First-principles data

low-cristobalite SiO2(101) carrying 4.9 surface-bound NH2 species per nm², reaction NH2* + BuSH → SBu* + NH3 (BuSH = butanethiol), 1.63 nm² surface unit cell / optB88-vdW//r²SCAN+rVV10 (remark: r2SCAN+rVV10 missed its lab check on barriers; a higher saddle may lie on the way; the slab has a lower form; the surface is metastable, as it has a lower form) / E_TS − E_IS, with the adsorbed state as initial state (IS): 1.03 eV / apparent activation energy relative to the separated reactants: 0.23 eV
Si(110)-Cl surface, reaction SiH2(g) + Cl* → SiH2Cl* (insertion in a surface bond) at a surface Si atom, surface cell area 1.25 nm² / HSE06-D3(BJ)//r²SCAN+rVV10 with a ωB97M-V cluster correction (remark: not checked against measurements; includes the strain of a crowded layer) / surface reaction barrier from the adsorbed reactant, E_act: 0.47 eV / backward reaction barrier: 2.46 eV